First-principles data

With PBEsol, we obtain for Cs2BaIrO4 in I-4m2 (remark: not the ground state; doubtful: a reported test of magnetic order or of stability may not show what is said of it) a largest spin moment on one atom of 1.541 μB.